First-principles data

At the r²SCAN+rVV10 level, ordered Rb0.5K0.5BBr4 [R-3] shows a Vzz at the Rb nucleus of -1.54 ×10²¹ V/m², a rubidium electric field gradient (EFG) asymmetry parameter of 0.00, an absolute value of the nuclear quadrupole coupling constant of rubidium of 4.96 MHz, a highest Rb NQR frequency of 2.48 MHz, a Vzz at the K nucleus of -0.196 ×10²¹ V/m² and a potassium electric field gradient (EFG) asymmetry parameter of 0.00.
According to r²SCAN, Hf2Pt3Ag [P4mm] has an interband ε2 at 3 eV of 16 and an interband ε2 at 5 eV of 16.
At the r²SCAN+rVV10 level, Tl2TeO2F4 [C2/m] shows a me* of 0.94 m₀.
According to r²SCAN, Y2Mg2Ru [I4/mmm] has an interband ε2 at 3 eV of 9.4 and an interband ε2 at 5 eV of 6.0.
According to r²SCAN, KAgGeF6 [P312] has a 3p orbital population per K atom (occupied states) of 6.0, an occupied K 3p band center relative to the valence band maximum of -11.41 eV, a 4d orbital population per Ag atom (occupied states) of 10, an occupied Ag 4d band center relative to the valence band maximum of -0.53 eV, a 4s orbital population per Ge atom (occupied states) of 0.5 and an occupied Ge 4s band center relative to the valence band maximum of -8.59 eV.
According to r²SCAN, Ba2LuReO6 [Fm-3m] has a CIE L* of 39, a CIELAB a* of -4, a CIELAB b* of -11 and a chroma (C*ab) of 12.
At the r²SCAN level, LaRhS3 [Pnma] shows an energy offset between the first and second valence bands of 0.00 eV.
At the r²SCAN+rVV10 level, C13H16ClN3O2S [P-1] shows a hole effective mass at 7 degrees from the crystallographic a direction of 2.9 m₀, an effective hole mass 17° away from the [1−1−1] direction of 12 m₀ and an effective hole mass 12° away from the [01−1] direction of 16 m₀.